DFT results

| Crystal | System | Method | Remark | Result |
|---|---|---|---|---|
| amorphous InGaZnO4 with a low mass density of 4.75 g cm⁻³ | O atom (neighbours Ga at 1.87 Å (which has 4 O), In at 2.09 Å (5 O), In at 2.21 Å (5 O), In at 2.54 Å (4 O); 2.4 Å from the defect) at an O vacancy (charge 0; the missing O was bonded to 2 In and 1 Ga; nearest metals Ga at 1.9 Å, In at 1.9 Å, In at 2.4 Å, Zn at 3.3 Å and Zn at 3.4 Å), convolved with a 1 eV broadening function, energies calibrated on the observed peak of ZnO | r2SCAN with a full core hole | such values missed their lab check; a learned potential made the glass; the structure isn't a minimum in HSE06 | photon energy at which the O K-edge absorption cross section first reaches 0.25 Mb 531.79 eV; spectral centroid Ec of the oxygen K-edge absorption in the range 528 to 548 eV 538.41 eV; O K-edge XANES peak energy (peak 1 of 3) 535.5 eV; position of the 2nd of 3 oxygen K-edge absorption peaks 538.2 eV; energy of the 3rd of 3 absorption maxima at the oxygen K edge 541.0 eV |
| amorphous 3:1:2 indium-gallium-zinc oxide | O atom (neighbours Ga at 1.86 Å (which has 4 O), Ga at 1.96 Å (4 O), In at 2.27 Å (5 O), In at 2.57 Å (6 O); 2.08 Å from the defect) at an O vacancy (charge 0; the missing O was bonded to 1 In, 2 Ga and 1 Zn; nearest metals In at 1.7 Å, Ga at 2.0 Å, Zn at 2.1 Å, Ga at 2.2 Å and In at 3.7 Å), convolved with a 1 eV broadening function, energies calibrated on the observed peak of ZnO | LAK with a full core hole on r2SCAN geometries | such values missed their lab check; a learned potential made the glass; it may ionize in a larger cell | photon energy at which the O K-edge absorption cross section first reaches 0.25 Mb 532.02 eV; spectral centroid Ec of the oxygen K-edge absorption in the range 528 to 548 eV 538.58 eV; O K-edge XANES peak energy (peak 1 of 3) 533.6 eV; position of the 2nd of 3 oxygen K-edge absorption peaks 537.2 eV; energy of the 3rd of 3 absorption maxima at the oxygen K edge 541.1 eV |
| amorphous In-Ga-Zn oxide (In:Ga:Zn = 1:3:2) | O atom (neighbours Ga at 1.92 Å (which has 4 O), In at 2.17 Å (5 O), In at 2.22 Å (6 O), In at 2.47 Å (6 O)), defect-free, quenched sample 1, 1 eV broadening, energy scale calibrated to ZnO's measured peak | LAK with a full core hole on r2SCAN geometries | such values missed their lab check; a learned potential made the glass | photon energy at which the O K-edge absorption cross section first reaches 0.25 Mb 531.89 eV; spectral centroid Ec of the oxygen K-edge absorption in the range 528 to 548 eV 538.39 eV; O K-edge XANES peak energy (peak 1 of 4) 533.7 eV; position of the 2nd of 4 oxygen K-edge absorption peaks 537.9 eV; energy of the 3rd of 4 absorption maxima at the oxygen K edge 539.7 eV; O K-edge XAS peak position (4th of 4 peaks) 541.8 eV |
| amorphous 2:1:2 indium-gallium-zinc oxide | O atom (neighbours Ga at 1.83 Å (which has 4 O), Ga at 1.86 Å (3 O), Zn at 1.93 Å (4 O); 2.71 Å from the defect) at an O vacancy (charge 0; the missing O was bonded to 3 In and 1 Ga; nearest metals Ga at 1.8 Å, In at 2.0 Å, In at 2.4 Å, In at 2.5 Å and Ga at 3.5 Å), convolved with a 1 eV broadening function, energies calibrated on the observed peak of ZnO | r2SCAN with a full core hole | such values missed their lab check; a learned potential made the glass | photon energy at which the O K-edge absorption cross section first reaches 0.25 Mb 532.38 eV; spectral centroid Ec of the oxygen K-edge absorption in the range 528 to 548 eV 539.17 eV; O K-edge XANES peak energy (peak 1 of 4) 534.7 eV; position of the 2nd of 4 oxygen K-edge absorption peaks 538.4 eV; energy of the 3rd of 4 absorption maxima at the oxygen K edge 540.4 eV; O K-edge XAS peak position (4th of 4 peaks) 543.7 eV |
| amorphous 4:2:3 indium-gallium-zinc oxide | O atom (neighbours Ga at 1.82 Å (which has 4 O), Zn at 2.01 Å (5 O), In at 2.03 Å (5 O)), melt-quench model no. 4, without defects, 1 eV smearing, energy calibration from the experimental ZnO peak position | LAK with a full core hole on r2SCAN geometries | such values missed their lab check; a learned potential made the glass | photon energy at which the O K-edge absorption cross section first reaches 0.25 Mb 531.58 eV; spectral centroid Ec of the oxygen K-edge absorption in the range 528 to 548 eV 538.58 eV; O K-edge XANES peak energy (peak 1 of 2) 534.8 eV; position of the 2nd of 2 oxygen K-edge absorption peaks 542.6 eV |
| amorphous 5:1:6 indium-gallium-zinc oxide | O atom (of a hydroxyl; neighbours In at 2.16 Å (which has 6 O), Zn at 2.16 Å (5 O), Zn at 2.18 Å (5 O); H at 0.966 Å; 0.97 Å from the defect) at interstitial H (charge +1; as a hydroxyl; nearest metals Zn at 2.6 Å, Zn at 2.6 Å, In at 2.6 Å, Zn at 2.8 Å and Zn at 2.8 Å), convolved with a 1 eV broadening function, energies calibrated on the observed peak of ZnO | LAK with a full core hole on r2SCAN geometries | such values missed their lab check; a learned potential made the glass; includes a lasting rearrangement of the glass | photon energy at which the O K-edge absorption cross section first reaches 0.25 Mb 532.82 eV; spectral centroid Ec of the oxygen K-edge absorption in the range 528 to 548 eV 539.32 eV; O K-edge XANES peak energy (peak 1 of 2) 535.1 eV; position of the 2nd of 2 oxygen K-edge absorption peaks 538.5 eV |
| amorphous 4:1:1 indium-gallium-zinc oxide | O atom (neighbours Ga at 1.81 Å (which has 4 O), In at 2.18 Å (6 O), In at 2.20 Å (5 O); 2.52 Å from the defect) at an O vacancy (charge +2; the missing O was bonded to 3 In and 1 Ga; nearest metals In at 2.2 Å, Ga at 2.2 Å, In at 2.4 Å, In at 2.7 Å and Zn at 3.0 Å), convolved with a 1 eV broadening function, energies calibrated on the observed peak of ZnO | r2SCAN with a full core hole | such values missed their lab check; a learned potential made the glass; includes a lasting rearrangement of the glass | photon energy at which the O K-edge absorption cross section first reaches 0.25 Mb 531.39 eV; spectral centroid Ec of the oxygen K-edge absorption in the range 528 to 548 eV 538.21 eV; O K-edge XANES peak energy (peak 1 of 3) 533.2 eV; position of the 2nd of 3 oxygen K-edge absorption peaks 538.9 eV; energy of the 3rd of 3 absorption maxima at the oxygen K edge 546.3 eV |
| amorphous In-Ga oxide (In:Ga = 3:1) | O atom (neighbours In at 2.03 Å (which has 5 O), In at 2.10 Å (6 O), In at 2.10 Å (6 O)), defect-free, quenched sample 4, 1 eV broadening, energy scale calibrated to ZnO's measured peak | LAK with a full core hole on r2SCAN geometries | such values missed their lab check; a learned potential made the glass | photon energy at which the O K-edge absorption cross section first reaches 0.25 Mb 531.44 eV; spectral centroid Ec of the oxygen K-edge absorption in the range 528 to 548 eV 537.95 eV; O K-edge XANES peak energy (peak 1 of 2) 533.2 eV; position of the 2nd of 2 oxygen K-edge absorption peaks 537.5 eV |
| amorphous In-Ga-Zn oxide (In:Ga:Zn = 3:1:1) | O atom (of a hydroxyl; neighbours Ga at 2.04 Å (which has 5 O), In at 2.28 Å (5 O), In at 2.34 Å (6 O); H at 0.979 Å; 0.98 Å from the defect) at interstitial H (charge +1; as a hydroxyl; nearest metals Ga at 2.5 Å, Zn at 2.6 Å, In at 2.7 Å, In at 2.9 Å and In at 3.1 Å), 1 eV broadening, energy scale calibrated to ZnO's measured peak | r2SCAN with a full core hole | such values missed their lab check; a learned potential made the glass | photon energy at which the O K-edge absorption cross section first reaches 0.25 Mb 533.59 eV; spectral centroid Ec of the oxygen K-edge absorption in the range 528 to 548 eV 539.19 eV; O K-edge XANES peak energy (peak 1 of 2) 536.2 eV; position of the 2nd of 2 oxygen K-edge absorption peaks 539.3 eV |
| Ga2O3 in the amorphous state | O atom (neighbours Ga at 1.85 Å (which has 4 O), Ga at 1.85 Å (4 O), Ga at 2.02 Å (5 O)), melt-quench model no. 2, without defects, 1 eV smearing, energy calibration from the experimental ZnO peak position | r2SCAN with half a core hole | such values missed their lab check; a learned potential made the glass | photon energy at which the O K-edge absorption cross section first reaches 0.25 Mb 532.81 eV; spectral centroid Ec of the oxygen K-edge absorption in the range 528 to 548 eV 539.28 eV; O K-edge XANES peak energy (peak 1 of 2) 535.3 eV; position of the 2nd of 2 oxygen K-edge absorption peaks 541.6 eV |
| amorphous In-Ga-Zn oxide (In:Ga:Zn = 1:3:6) | O atom (neighbours Ga at 1.81 Å (which has 4 O), Zn at 1.88 Å (4 O), Zn at 1.91 Å (4 O); 2.96 Å from the defect) at an O vacancy (charge +2; the missing O was bonded to 1 Ga and 3 Zn; nearest metals Zn at 2.0 Å, Zn at 2.5 Å, Zn at 2.7 Å, Ga at 2.8 Å and Ga at 3.1 Å), 1 eV broadening, energy scale calibrated to ZnO's measured peak | LAK with a full core hole on r2SCAN geometries | such values missed their lab check; a learned potential made the glass; includes a lasting rearrangement of the glass | photon energy at which the O K-edge absorption cross section first reaches 0.25 Mb 531.76 eV; spectral centroid Ec of the oxygen K-edge absorption in the range 528 to 548 eV 538.89 eV; O K-edge XANES peak energy (peak 1 of 3) 534.3 eV; position of the 2nd of 3 oxygen K-edge absorption peaks 537.8 eV; energy of the 3rd of 3 absorption maxima at the oxygen K edge 543.4 eV |
| amorphous 5:1:3 indium-gallium-zinc oxide | O atom (neighbours Zn at 2.01 Å (which has 4 O), In at 2.13 Å (5 O), In at 2.15 Å (5 O), Zn at 2.16 Å (4 O); 2.31 Å from the defect) at an O vacancy (charge +2; the missing O was bonded to 2 In, 1 Ga and 1 Zn; nearest metals In at 2.3 Å, In at 2.3 Å, Zn at 2.5 Å, Ga at 2.9 Å and In at 3.3 Å), convolved with a 1 eV broadening function, energies calibrated on the observed peak of ZnO | r2SCAN with a full core hole | such values missed their lab check; a learned potential made the glass; the structure isn't a minimum in HSE06; includes a lasting rearrangement of the glass | photon energy at which the O K-edge absorption cross section first reaches 0.25 Mb 530.99 eV; spectral centroid Ec of the oxygen K-edge absorption in the range 528 to 548 eV 538.78 eV; O K-edge XANES peak energy (peak 1 of 3) 532.9 eV; position of the 2nd of 3 oxygen K-edge absorption peaks 539.3 eV; energy of the 3rd of 3 absorption maxima at the oxygen K edge 541.2 eV |
| amorphous 2:1:1 indium-gallium-zinc oxide | O atom (neighbours Zn at 1.89 Å (which has 4 O), Zn at 1.96 Å (4 O), In at 2.09 Å (5 O), Zn at 2.19 Å (5 O); 2.5 Å from the defect) at an O vacancy (charge +2; the missing O was bonded to 3 In and 1 Zn; nearest metals In at 2.1 Å, In at 2.4 Å, Zn at 2.5 Å, In at 2.8 Å and Zn at 3.1 Å), convolved with a 1 eV broadening function, energies calibrated on the observed peak of ZnO | LAK with a full core hole on r2SCAN geometries | such values missed their lab check; a learned potential made the glass; includes a lasting rearrangement of the glass | photon energy at which the O K-edge absorption cross section first reaches 0.25 Mb 531.74 eV; spectral centroid Ec of the oxygen K-edge absorption in the range 528 to 548 eV 538.65 eV; O K-edge XANES peak energy (peak 1 of 5) 534.1 eV; position of the 2nd of 5 oxygen K-edge absorption peaks 537.1 eV; energy of the 3rd of 5 absorption maxima at the oxygen K edge 540.8 eV; O K-edge XAS peak position (4th of 5 peaks) 544.6 eV |
| amorphous In-Ga-Zn oxide (In:Ga:Zn = 1:2:1) | O atom (of a hydroxyl; neighbours In at 2.21 Å (which has 6 O), In at 2.25 Å (5 O); H at 0.977 Å; 0.98 Å from the defect) at interstitial H (charge +1; as a hydroxyl; nearest metals Ga at 2.4 Å, In at 2.6 Å, In at 2.7 Å, In at 2.9 Å and In at 3.0 Å), 1 eV broadening, energy scale calibrated to ZnO's measured peak | r2SCAN with half a core hole | such values missed their lab check; a learned potential made the glass | photon energy at which the O K-edge absorption cross section first reaches 0.25 Mb 533.16 eV; spectral centroid Ec of the oxygen K-edge absorption in the range 528 to 548 eV 539.74 eV; O K-edge XANES peak energy (peak 1 of 3) 534.7 eV; position of the 2nd of 3 oxygen K-edge absorption peaks 536.5 eV; energy of the 3rd of 3 absorption maxima at the oxygen K edge 539.6 eV |
| amorphous In-Ga-Zn oxide (In:Ga:Zn = 1:1:4) | O atom (neighbours Ga at 1.85 Å (which has 4 O), Zn at 2.01 Å (4 O), Zn at 2.01 Å (5 O), Zn at 2.03 Å (4 O)), defect-free, quenched sample 4, 1 eV broadening, energy scale calibrated to ZnO's measured peak | LAK with a full core hole on r2SCAN geometries | such values missed their lab check; a learned potential made the glass | photon energy at which the O K-edge absorption cross section first reaches 0.25 Mb 532.44 eV; spectral centroid Ec of the oxygen K-edge absorption in the range 528 to 548 eV 538.60 eV; O K-edge XANES peak energy (peak 1 of 2) 534.7 eV; position of the 2nd of 2 oxygen K-edge absorption peaks 536.8 eV |
| amorphous 1:1:2 indium-gallium-zinc oxide | O atom (neighbours Ga at 1.83 Å (which has 4 O), Zn at 1.94 Å (4 O), Zn at 1.94 Å (5 O)), melt-quench model no. 4, without defects, 1 eV smearing, energy calibration from the experimental ZnO peak position | r2SCAN with a full core hole | such values missed their lab check; a learned potential made the glass | photon energy at which the O K-edge absorption cross section first reaches 0.25 Mb 532.36 eV; spectral centroid Ec of the oxygen K-edge absorption in the range 528 to 548 eV 538.70 eV; O K-edge XANES peak energy (peak 1 of 3) 534.2 eV; position of the 2nd of 3 oxygen K-edge absorption peaks 535.7 eV; energy of the 3rd of 3 absorption maxima at the oxygen K edge 538.0 eV |